Relaxed structures from a DFT study of these cases:
- trichloro(cyclopentadienyl)hafnium adsorbed on a full inhibitor layer of acetic acid (bound by AcOH → C2H3O2* + ½ H2; 6.7 per nm²) on bare Cu(111)
- the reaction [C2H3O2]* + HfCpCl3 → Cl* + [C2H3O2]Hf(C5H5)Cl2* (HfCpCl3 = trichloro(cyclopentadienyl)hafnium) at a full inhibitor layer of acetic acid (bound by AcOH → C2H3O2* + ½ H2; 6.7 per nm²) on bare Cu(111)
- the reaction HfCpCl3 → Hf(C5H5)Cl2* + Cl* (HfCpCl3 = trichloro(cyclopentadienyl)hafnium) at a full inhibitor layer of acetic acid (bound by AcOH → C2H3O2* + ½ H2; 6.7 per nm²) on bare Cu(111)
- trichloro(cyclopentadienyl)hafnium adsorbed on a full inhibitor layer of acetic acid (bound by AcOH → C2H3O2* + ½ H2; 6.7 per nm²), less one molecule per cell, on bare Cu(111)
- the reaction HfCpCl3 → Hf(C5H5)Cl2* + Cl* (HfCpCl3 = trichloro(cyclopentadienyl)hafnium) at a full inhibitor layer of acetic acid (bound by AcOH → C2H3O2* + ½ H2; 6.7 per nm²), less one molecule per cell, on bare Cu(111)

They can include metastable forms and reference structures, such as a clean host or a free molecule. Learned potentials proposed many of the starting structures, and made any amorphous part.

A slab (C20Cu108H30O20), relaxed in r2SCAN+rVV10 with the first 54 atoms held:
178
Lattice="13.0813 0 0 -6.5407 11.3288 0 0 0 25" pbc="T T F"
Cu 2.907 0 6
Cu 7.267 0 6
Cu 11.628 0 6
Cu 0.727 1.259 6
Cu 5.087 1.259 6
Cu 9.448 1.259 6
Cu -1.454 2.518 6
Cu 2.907 2.518 6
Cu 7.267 2.518 6
Cu 0.727 3.776 6
Cu 5.087 3.776 6
Cu 9.448 3.776 6
Cu -1.454 5.035 6
Cu 2.907 5.035 6
Cu 7.267 5.035 6
Cu -3.634 6.294 6
Cu 0.727 6.294 6
Cu 5.087 6.294 6
Cu -1.454 7.553 6
Cu 2.907 7.553 6
Cu 7.267 7.553 6
Cu -3.634 8.811 6
Cu 0.727 8.811 6
Cu 5.087 8.811 6
Cu -5.814 10.07 6
Cu -1.453 10.07 6
Cu 2.907 10.07 6
Cu 1.454 0 8.056
Cu 5.814 0 8.056
Cu 10.174 0 8.056
Cu -0.727 1.259 8.056
Cu 3.634 1.259 8.056
Cu 7.994 1.259 8.056
Cu 1.454 2.518 8.056
Cu 5.814 2.518 8.056
Cu 10.174 2.518 8.056
Cu -0.727 3.776 8.056
Cu 3.634 3.776 8.056
Cu 7.994 3.776 8.056
Cu -2.907 5.035 8.056
Cu 1.454 5.035 8.056
Cu 5.814 5.035 8.056
Cu -0.727 6.294 8.056
Cu 3.634 6.294 8.056
Cu 7.994 6.294 8.056
Cu -2.907 7.553 8.056
Cu 1.454 7.553 8.056
Cu 5.814 7.553 8.056
Cu -5.087 8.811 8.056
Cu -0.727 8.811 8.056
Cu 3.634 8.811 8.056
Cu -2.907 10.07 8.056
Cu 1.454 10.07 8.056
Cu 5.814 10.07 8.056
Cu 2.175 8.763 10.05
Cu 8.696 0.007 10.085
Cu 10.895 1.248 10.134
Cu 2.17 1.258 10.147
Cu 6.547 1.261 10.103
Cu 4.354 2.498 10.132
Cu 8.701 2.509 10.072
Cu 6.529 3.73 10.081
Cu -2.176 3.767 10.123
Cu 4.34 5.011 10.13
Cu 8.696 5.016 10.089
Cu -2.205 6.262 10.091
Cu 6.529 6.264 10.087
Cu 0.001 7.528 10.074
Cu 4.339 7.519 10.097
Cu -4.359 7.557 10.085
Cu -2.195 8.826 10.097
Cu 6.551 8.793 10.088
Cu -4.381 10.066 10.146
Cu -0.008 10.076 10.089
Cu 4.366 10.067 10.056
Cu -2.185 11.324 10.117
Cu 0.012 2.492 10.159
Cu 2.156 3.761 10.17
Cu -0.008 5.007 10.162
Cu 2.167 6.263 10.174
Cu 6.529 11.323 10.165
Cu -1.468 7.542 12.016
Cu 5.071 8.801 12.023
Cu 2.871 10.04 11.994
Cu 5.149 1.244 12.109
Cu 9.365 1.238 12.118
Cu 11.612 2.496 12.124
Cu 5.112 3.747 12.122
Cu 9.421 3.783 12.067
Cu 7.235 4.929 12.072
Cu 5.086 6.333 12.128
Cu 9.381 6.258 12.103
Cu 7.259 7.504 12.09
Cu 0.734 8.815 12.065
Cu -3.603 11.295 12.125
Cu 0.741 1.201 12.233
Cu 2.957 2.515 12.191
Cu 0.7 3.767 12.242
Cu -1.511 5.066 12.192
Cu 2.906 5.054 12.21
Cu 0.7 6.323 12.184
Cu 2.894 7.59 12.172
Cu -3.605 8.778 12.162
Cu -1.408 10.004 12.151
Cu 7.228 9.995 12.189
Cu 0.755 11.317 12.166
Cu 5.009 11.297 12.198
O 8.778 2.611 13.488
O 6.107 0.871 13.82
O 6.249 4.269 13.795
O 8.416 6.6 13.904
O -3.587 11.292 14.048
O 11.566 2.568 14.051
O 3.278 2.718 14.13
O -1.674 5.69 14.11
O 5.484 6.355 14.091
O 0.292 6.772 14.074
O 3.179 8.043 14.053
O -3.511 8.501 14.136
O 6.666 9.463 14.063
O -1.038 10.063 14.113
O 4.9 10.841 14.142
Cu 2.458 11.077 14.053
O 0.934 0.92 14.2
O 0.417 3.686 14.219
O 2.967 4.936 14.175
C 5.869 5.254 14.532
C -4.152 7.538 14.606
C -0.752 11.196 14.56
C 1.96 0.383 14.696
C -0.575 3.088 14.713
C 3.063 3.81 14.728
C -0.762 6.383 14.651
C 5.683 9.999 14.661
C 8.915 2.449 14.758
C 2.565 8.446 15.081
H 8.283 4.415 15.223
O 2.07 9.595 15.233
O 8.962 1.32 15.28
H 9.991 4.139 15.396
C 9.011 3.692 15.579
H 2.045 6.56 15.856
C 5.824 0.104 16.036
C 5.909 5.056 16.02
C -0.955 6.819 16.077
C 8.704 7.482 16.09
H -1.04 7.909 16.079
H 5.303 8.487 16.076
C 5.434 9.571 16.079
C 2.033 0.19 16.187
C -0.671 2.98 16.211
C 2.912 3.726 16.225
C 2.485 7.482 16.233
H 6.859 0.293 16.328
H 5.245 1.003 16.256
H 6.006 4.004 16.275
H 7.668 7.778 16.271
H 1.982 3.198 16.426
H 6.767 5.597 16.419
H -4.185 10.497 16.388
H 0.103 2.291 16.549
H 11.442 2.583 16.508
H 5.013 5.486 16.464
H -1.847 6.372 16.508
H 8.842 6.467 16.461
H 4.553 10.059 16.489
H 2.794 0.86 16.59
H 8.883 3.476 16.638
H 3.5 7.246 16.558
H -3.712 8.169 16.607
H -1.111 10.577 16.58
H 1.08 0.392 16.67
H 3.727 3.143 16.654
H -0.488 3.949 16.677
H 2.869 4.709 16.684
H -0.079 6.556 16.667
H 6.309 9.797 16.69
H 1.917 7.898 17.061

A slab (C25Cl3Cu108H35HfO20), relaxed in r2SCAN+rVV10 with the first 54 atoms held:
192
Lattice="13.0813 0 0 -6.5407 11.3288 0 0 0 30" pbc="T T F"
Cu 2.907 0 6
Cu 7.267 0 6
Cu 11.628 0 6
Cu 0.727 1.259 6
Cu 5.087 1.259 6
Cu 9.448 1.259 6
Cu -1.454 2.518 6
Cu 2.907 2.518 6
Cu 7.267 2.518 6
Cu 0.727 3.776 6
Cu 5.087 3.776 6
Cu 9.448 3.776 6
Cu -1.454 5.035 6
Cu 2.907 5.035 6
Cu 7.267 5.035 6
Cu -3.634 6.294 6
Cu 0.727 6.294 6
Cu 5.087 6.294 6
Cu -1.454 7.553 6
Cu 2.907 7.553 6
Cu 7.267 7.553 6
Cu -3.634 8.811 6
Cu 0.727 8.811 6
Cu 5.087 8.811 6
Cu -5.814 10.07 6
Cu -1.453 10.07 6
Cu 2.907 10.07 6
Cu 1.454 0 8.056
Cu 5.814 0 8.056
Cu 10.174 0 8.056
Cu -0.727 1.259 8.056
Cu 3.634 1.259 8.056
Cu 7.994 1.259 8.056
Cu 1.454 2.518 8.056
Cu 5.814 2.518 8.056
Cu 10.174 2.518 8.056
Cu -0.727 3.776 8.056
Cu 3.634 3.776 8.056
Cu 7.994 3.776 8.056
Cu -2.907 5.035 8.056
Cu 1.454 5.035 8.056
Cu 5.814 5.035 8.056
Cu -0.727 6.294 8.056
Cu 3.634 6.294 8.056
Cu 7.994 6.294 8.056
Cu -2.907 7.553 8.056
Cu 1.454 7.553 8.056
Cu 5.814 7.553 8.056
Cu -5.087 8.811 8.056
Cu -0.727 8.811 8.056
Cu 3.634 8.811 8.056
Cu -2.907 10.07 8.056
Cu 1.454 10.07 8.056
Cu 5.814 10.07 8.056
Cu 2.159 1.228 10.106
Cu 10.905 1.235 10.095
Cu 6.556 1.25 10.124
Cu -0.014 2.493 10.13
Cu 4.355 2.509 10.11
Cu 8.717 2.519 10.074
Cu 2.16 3.738 10.109
Cu -2.174 3.775 10.089
Cu 6.54 3.761 10.12
Cu -0.001 5.023 10.111
Cu 4.339 5.008 10.127
Cu 8.73 5.073 10.079
Cu 2.152 6.248 10.119
Cu -2.167 6.295 10.082
Cu 6.527 6.279 10.102
Cu 4.368 7.53 10.112
Cu -0.021 7.559 10.139
Cu 8.713 7.559 10.096
Cu -2.197 8.758 10.067
Cu 2.181 8.769 10.104
Cu 6.53 8.802 10.121
Cu 0.023 10.041 10.089
Cu -2.206 11.307 10.067
Cu 2.157 11.291 10.117
Cu -4.382 10.051 10.159
Cu 4.338 10.068 10.154
Cu 6.514 11.302 10.167
Cu 9.403 1.222 12.043
Cu 9.44 3.813 12.036
Cu -1.435 9.98 11.976
Cu 5.07 1.191 12.081
Cu 2.925 2.467 12.122
Cu 11.552 2.52 12.12
Cu 0.67 3.743 12.145
Cu 2.872 4.936 12.145
Cu 7.297 5.025 12.094
Cu -1.479 5.057 12.081
Cu 5.106 6.22 12.131
Cu 0.662 6.324 12.142
Cu -3.535 6.385 12.091
Cu 2.919 7.456 12.062
Cu 7.268 7.535 12.104
Cu 5.065 8.812 12.125
Cu 0.692 1.241 12.157
Cu 7.306 2.455 12.186
Cu 5.127 3.67 12.171
Cu -3.58 8.844 12.172
Cu 0.718 8.811 12.164
Cu 2.851 10.047 12.182
Cu 7.263 10.071 12.212
Cu -3.574 11.287 12.191
Cu 0.676 11.309 12.236
Cu 11.556 0.033 12.276
O 8.523 4.686 13.739
O 2.105 1.154 13.771
O -3.385 7.664 13.797
O 1.912 9.371 13.93
O 11.069 2.647 14.025
O -1.694 5.465 13.954
O 5.216 6.001 14.034
O 0.15 6.737 13.994
O 2.854 7.347 13.985
O 7.506 7.321 14.043
O 5.099 8.996 14.035
Cu -1.903 11.014 14.01
O 7.933 2.582 14.148
O 0.659 3.797 14.113
O 5.365 3.766 14.114
O 2.742 4.596 14.062
O 7.095 10.01 14.178
O 6.598 0.26 14.255
O 11.385 0.448 14.274
C 8.281 3.713 14.541
C 8.65 7.472 14.52
C 2.38 8.345 14.55
C -0.822 6.146 14.553
C 11.223 1.612 14.731
C 1.698 4.248 14.672
C 5.274 4.91 14.653
C 6.073 9.462 14.686
C 2.327 0.998 15.028
H 9.007 0.248 15.123
O 3.449 0.595 15.438
C 6.907 0.565 15.433
H 0.579 2.037 15.497
Cl -1.545 9.512 15.82
C 8.292 0.371 15.93
C 1.2 1.271 15.946
H 0.626 0.346 15.995
C 8.451 4.01 15.995
C -0.94 6.248 16.046
C -4.269 7.431 16
C 2.332 8.346 16.044
C 11.211 1.826 16.224
H 9.512 4.189 16.176
C 1.726 4.373 16.165
H 7.925 4.93 16.232
C 5.239 4.994 16.151
C 5.962 9.348 16.177
O 6.031 0.962 16.27
H -3.549 6.66 16.263
H -1.61 7.073 16.281
H -3.874 8.387 16.346
H -1.353 5.323 16.448
H 4.229 5.285 16.439
H 1.976 5.402 16.42
H 2.714 7.405 16.432
H 5.607 8.346 16.424
H 1.297 8.501 16.352
H 2.945 9.161 16.427
H 10.226 2.166 16.526
H -1.172 2.624 16.473
H 5.908 5.786 16.489
H 0.021 6.469 16.5
H 7.858 7.235 16.482
H 5.199 10.056 16.51
H 1.74 10.791 16.531
H 8.556 1.186 16.593
H 8.075 3.204 16.619
H 2.514 3.736 16.568
H 5.475 4.041 16.618
H 0.776 4.101 16.615
H 6.899 9.563 16.682
H 11.467 0.921 16.769
H 1.535 1.532 16.944
Hf 4.593 0.06 17.522
H 0.579 9.549 17.941
Cl -4.136 10.39 17.966
Cl 3.845 2.298 18.082
C -0.065 10.114 18.593
H 7.456 0.782 18.688
C 6.659 0.126 18.996
H -1.696 8.664 19.031
C -1.26 9.639 19.179
C 5.581 0.477 19.835
C -1.808 10.686 19.952
H 5.413 1.445 20.277
H -2.741 10.653 20.49

A slab (C25Cl3Cu108H35HfO20), relaxed in r2SCAN+rVV10 with the first 54 atoms held:
192
Lattice="13.0813 0 0 -6.5407 11.3288 0 0 0 30" pbc="T T F"
Cu 2.907 0 6
Cu 7.267 0 6
Cu 11.628 0 6
Cu 0.727 1.259 6
Cu 5.087 1.259 6
Cu 9.448 1.259 6
Cu -1.454 2.518 6
Cu 2.907 2.518 6
Cu 7.267 2.518 6
Cu 0.727 3.776 6
Cu 5.087 3.776 6
Cu 9.448 3.776 6
Cu -1.454 5.035 6
Cu 2.907 5.035 6
Cu 7.267 5.035 6
Cu -3.634 6.294 6
Cu 0.727 6.294 6
Cu 5.087 6.294 6
Cu -1.454 7.553 6
Cu 2.907 7.553 6
Cu 7.267 7.553 6
Cu -3.634 8.811 6
Cu 0.727 8.811 6
Cu 5.087 8.811 6
Cu -5.814 10.07 6
Cu -1.453 10.07 6
Cu 2.907 10.07 6
Cu 1.454 0 8.056
Cu 5.814 0 8.056
Cu 10.174 0 8.056
Cu -0.727 1.259 8.056
Cu 3.634 1.259 8.056
Cu 7.994 1.259 8.056
Cu 1.454 2.518 8.056
Cu 5.814 2.518 8.056
Cu 10.174 2.518 8.056
Cu -0.727 3.776 8.056
Cu 3.634 3.776 8.056
Cu 7.994 3.776 8.056
Cu -2.907 5.035 8.056
Cu 1.454 5.035 8.056
Cu 5.814 5.035 8.056
Cu -0.727 6.294 8.056
Cu 3.634 6.294 8.056
Cu 7.994 6.294 8.056
Cu -2.907 7.553 8.056
Cu 1.454 7.553 8.056
Cu 5.814 7.553 8.056
Cu -5.087 8.811 8.056
Cu -0.727 8.811 8.056
Cu 3.634 8.811 8.056
Cu -2.907 10.07 8.056
Cu 1.454 10.07 8.056
Cu 5.814 10.07 8.056
Cu 6.526 1.235 10.097
Cu 10.913 1.239 10.107
Cu 2.166 1.251 10.14
Cu -0.001 2.5 10.149
Cu 4.348 2.492 10.135
Cu 8.728 2.49 10.083
Cu 2.158 3.738 10.091
Cu 6.543 3.746 10.079
Cu 10.894 3.772 10.116
Cu -0.011 5.018 10.138
Cu 4.363 5.012 10.076
Cu 8.694 5.009 10.089
Cu -2.18 6.289 10.087
Cu 2.164 6.26 10.053
Cu 6.524 6.284 10.116
Cu -0.01 7.543 10.124
Cu 4.356 7.542 10.092
Cu 8.694 7.552 10.086
Cu -2.208 8.794 10.144
Cu 2.167 8.804 10.095
Cu -0.019 10.039 10.117
Cu 4.369 10.074 10.126
Cu -2.216 11.305 10.11
Cu 2.174 11.309 10.061
Cu 6.537 8.793 10.152
Cu -4.394 10.048 10.157
Cu 6.538 11.311 10.19
Cu 2.926 4.989 12.028
Cu 9.419 6.252 12.031
Cu 2.88 7.505 12.037
Cu 5.091 1.248 12.147
Cu 9.457 1.233 12.073
Cu 7.265 2.453 12.103
Cu 11.604 2.528 12.118
Cu 5.13 3.732 12.113
Cu 9.422 3.788 12.121
Cu -1.491 5.048 12.145
Cu 7.237 4.999 12.127
Cu 0.745 6.278 12.125
Cu 5.024 6.276 12.126
Cu 5.021 8.775 12.121
Cu -1.49 10.024 12.142
Cu 2.893 10.029 12.106
Cu -3.67 11.304 12.135
Cu 0.719 11.303 12.084
Cu 11.617 0.015 12.241
Cu 0.737 1.261 12.219
Cu 2.945 2.53 12.186
Cu 0.732 3.782 12.181
Cu -1.465 7.536 12.156
Cu 7.244 7.463 12.182
Cu -3.672 8.75 12.169
Cu 0.704 8.802 12.194
Cu 7.201 9.999 12.262
O -1.098 11.261 13.744
O 8.472 3.053 13.775
O 1.958 6.698 13.78
O 6.076 4.271 13.868
Cl 2.133 11.324 13.895
O 11.379 2.541 14.031
O 4.826 8.871 14.045
O 2.804 0.016 14.064
O 3.132 3.198 14.07
O 1.058 4.056 14.104
O -1.471 5.204 14.086
O 4.771 6.065 14.1
O 7.582 7.032 14.136
O -1.21 7.418 14.102
O -3.752 8.429 14.096
O 11.509 0.324 14.232
O 0.958 1.26 14.188
O 1.12 8.714 14.211
O 6.878 9.754 14.223
C 5.436 5.125 14.582
C 1.788 7.718 14.55
C 1.89 0.598 14.711
C 11.492 1.481 14.709
C 2.122 3.696 14.664
C -1.232 6.294 14.667
C 8.496 7.708 14.698
C 5.798 9.326 14.712
C 8.488 3.208 15.026
C -1.134 11.249 15.016
H 8.879 5.266 15.056
H -2.545 9.719 15.266
H 10.252 4.234 15.383
H -0.905 9.204 15.45
C 9.191 4.375 15.601
O 5.761 0.941 15.675
C -1.591 10.015 15.7
O 7.958 2.356 15.802
H 3.385 7.11 15.785
C 2.455 7.664 15.89
C 2.225 3.898 16.15
C 5.52 4.944 16.061
C -0.914 6.221 16.137
C 1.978 0.499 16.205
C 11.586 1.683 16.198
H 0.02 5.664 16.235
C 8.621 7.645 16.198
C 5.644 9.299 16.207
H 5.118 3.963 16.324
H 2.525 4.933 16.327
H 2.65 8.668 16.253
H -0.716 2.423 16.385
H 6.564 4.958 16.372
H 9.515 0.084 16.512
H 2.923 0.926 16.546
H -3.438 7.376 16.466
H 5.694 8.261 16.545
H 4.663 9.686 16.476
H 0.799 9.914 16.484
H -4.548 10.773 16.479
H 10.647 2.099 16.57
H 2.968 3.243 16.598
H 1.253 3.743 16.617
H 4.97 5.712 16.6
H 7.921 6.94 16.638
H -0.809 7.21 16.578
H 1.805 7.157 16.607
H -4.644 8.641 16.601
H 11.807 0.756 16.721
H 1.149 1.001 16.695
H 9.004 4.469 16.668
H -1.679 5.651 16.666
H 6.422 9.877 16.7
H -1.673 10.166 16.774
C 1.113 10.524 17.314
C 2.285 11.315 17.335
Hf 6.881 1.551 17.355
Cl 4.691 1.726 18.373
C 0.442 10.705 18.547
C 8.875 0.666 18.571
Cl 7.471 3.56 18.596
H -0.498 10.263 18.838
H 9.618 1.385 18.877
C 7.732 0.293 19.32
H 7.457 0.68 20.289

A slab (C25Cl3Cu108H35HfO20), relaxed in r2SCAN+rVV10 with the first 54 atoms held:
192
Lattice="13.0813 0 0 -6.5407 11.3288 0 0 0 30" pbc="T T F"
Cu 2.907 0 6
Cu 7.267 0 6
Cu 11.628 0 6
Cu 0.727 1.259 6
Cu 5.087 1.259 6
Cu 9.448 1.259 6
Cu -1.454 2.518 6
Cu 2.907 2.518 6
Cu 7.267 2.518 6
Cu 0.727 3.776 6
Cu 5.087 3.776 6
Cu 9.448 3.776 6
Cu -1.454 5.035 6
Cu 2.907 5.035 6
Cu 7.267 5.035 6
Cu -3.634 6.294 6
Cu 0.727 6.294 6
Cu 5.087 6.294 6
Cu -1.454 7.553 6
Cu 2.907 7.553 6
Cu 7.267 7.553 6
Cu -3.634 8.811 6
Cu 0.727 8.811 6
Cu 5.087 8.811 6
Cu -5.814 10.07 6
Cu -1.453 10.07 6
Cu 2.907 10.07 6
Cu 1.454 0 8.056
Cu 5.814 0 8.056
Cu 10.174 0 8.056
Cu -0.727 1.259 8.056
Cu 3.634 1.259 8.056
Cu 7.994 1.259 8.056
Cu 1.454 2.518 8.056
Cu 5.814 2.518 8.056
Cu 10.174 2.518 8.056
Cu -0.727 3.776 8.056
Cu 3.634 3.776 8.056
Cu 7.994 3.776 8.056
Cu -2.907 5.035 8.056
Cu 1.454 5.035 8.056
Cu 5.814 5.035 8.056
Cu -0.727 6.294 8.056
Cu 3.634 6.294 8.056
Cu 7.994 6.294 8.056
Cu -2.907 7.553 8.056
Cu 1.454 7.553 8.056
Cu 5.814 7.553 8.056
Cu -5.087 8.811 8.056
Cu -0.727 8.811 8.056
Cu 3.634 8.811 8.056
Cu -2.907 10.07 8.056
Cu 1.454 10.07 8.056
Cu 5.814 10.07 8.056
Cu 2.163 1.245 10.134
Cu 6.521 1.238 10.106
Cu 10.911 1.238 10.105
Cu -0.006 2.492 10.142
Cu 4.347 2.494 10.138
Cu 8.717 2.49 10.082
Cu 2.152 3.742 10.094
Cu 6.542 3.748 10.082
Cu 10.881 3.756 10.091
Cu -0.016 5.029 10.109
Cu 4.354 5.009 10.088
Cu 8.703 5.021 10.111
Cu 2.179 6.245 10.07
Cu -2.192 6.307 10.07
Cu 6.521 6.282 10.11
Cu 0.004 7.547 10.104
Cu 4.359 7.546 10.087
Cu 8.704 7.534 10.116
Cu -2.207 8.806 10.141
Cu 2.175 8.804 10.094
Cu -0.017 10.044 10.116
Cu 4.372 10.08 10.123
Cu -2.217 11.308 10.113
Cu 2.17 11.307 10.058
Cu 6.544 8.79 10.151
Cu -4.393 10.042 10.164
Cu 6.542 11.307 10.195
Cu 2.884 7.502 12.037
Cu 9.454 1.229 12.062
Cu 7.255 2.45 12.122
Cu 11.582 2.538 12.122
Cu 5.136 3.726 12.114
Cu 9.4 3.746 12.12
Cu 0.662 3.8 12.141
Cu -1.495 5.035 12.055
Cu 2.924 4.954 12.091
Cu 7.237 5.003 12.12
Cu 9.458 6.244 12.113
Cu 0.74 6.28 12.112
Cu 5.026 6.284 12.108
Cu -1.42 7.566 12.112
Cu 5.029 8.787 12.109
Cu -1.478 10.038 12.147
Cu 2.906 10.042 12.105
Cu -3.671 11.304 12.144
Cu 0.721 11.31 12.088
Cu 11.628 0.041 12.239
Cu 0.741 1.276 12.225
Cu 5.073 1.251 12.163
Cu 2.911 2.513 12.163
Cu 7.25 7.457 12.176
Cu -3.66 8.749 12.182
Cu 0.731 8.822 12.175
Cu 7.205 9.999 12.273
O 8.356 3.1 13.807
O 1.943 6.707 13.768
O -1.107 11.238 13.788
Cl 8.687 0.039 13.906
O 2.943 3.691 13.905
O 5.954 4.283 13.889
O -2.373 5.498 13.865
O 4.783 8.941 14.023
O 11.392 2.642 14.061
O 0.76 4.135 14.11
O 4.759 6.158 14.078
O 7.532 7.001 14.138
O -1.062 7.28 14.054
O -3.748 8.326 14.104
O -3.744 11.31 14.083
O 11.547 0.419 14.22
O 1.034 1.341 14.204
O 1.146 8.743 14.185
O 6.858 9.761 14.245
C -1.606 6.266 14.54
C 1.75 7.715 14.545
C 1.89 3.924 14.602
C 5.357 5.183 14.578
C 1.91 0.605 14.729
C 11.523 1.569 14.718
C 8.452 7.656 14.705
C 5.751 9.375 14.71
C -1.26 11.161 15.045
C 8.265 3.156 15.063
H -2.521 9.498 15.186
H 8.767 5.146 15.44
H -0.84 9.117 15.401
H 10.1 4.033 15.474
O 7.517 2.363 15.709
C -1.603 9.853 15.655
O 5.413 0.858 15.782
C 9.07 4.16 15.793
H 3.323 7.175 15.822
C 2.323 7.596 15.922
H -0.817 4.928 15.951
C -1.3 5.908 15.965
C 2.074 3.964 16.088
C 5.416 5.024 16.062
C 1.963 0.453 16.22
C 11.65 1.728 16.21
C 8.509 7.664 16.21
C 5.539 9.374 16.199
H 4.972 4.066 16.341
H 2.65 4.855 16.339
H 0.83 10.045 16.323
H -0.583 2.385 16.401
H 2.657 3.107 16.422
H 6.455 4.997 16.386
H -0.638 6.649 16.407
H 2.364 8.559 16.421
H 4.541 9.752 16.416
H 9.405 0.383 16.537
H 1.713 6.909 16.513
H -4.954 8.629 16.545
H -4.615 10.718 16.452
H 2.918 0.822 16.597
H 10.763 2.219 16.614
H 1.118 3.999 16.606
H -2.208 5.821 16.558
H 4.897 5.827 16.581
H 7.898 6.878 16.649
H -3.542 7.591 16.554
H 5.588 8.343 16.558
H 11.8 0.773 16.707
H 1.149 0.972 16.716
H -1.734 9.947 16.73
H 6.288 9.97 16.714
H 8.943 4.077 16.869
C 1.063 10.617 17.206
C 8.699 0.175 17.324
Hf 6.604 1.541 17.373
C 0.343 10.652 18.425
Cl 4.475 1.643 18.517
C 8.651 0.767 18.603
Cl 7.169 3.564 18.601
H -0.562 10.111 18.655
H 9.32 1.522 18.984
C 7.525 0.246 19.284
H 7.187 0.538 20.266
